Crystal & System & Method & Remark & Shortest distance from the molecule's O to the surface's Cu [Å] & Shortest distance from the molecule's Hf to the surface's Cu [Å] & Height of the precursor's Hf above the undisturbed layer's top heavy atom [Å] & Net Bader charge of the adsorbed molecule [e] \\
\hline
bare copper(111) & (cyclopentadienyl)trimethoxohafnium adsorbed on a full inhibitor layer of acetylacetone (enol) (bound by Hacac → C5H7O2* + ½ H2; 2.7 per nm²), less one molecule per cell,, surface cell area 1.48 nm² & r²SCAN+rVV10 & the inhibitors move aside, over an unknown barrier & 2.06 & 2.89 & -0.9 & -0.15 \\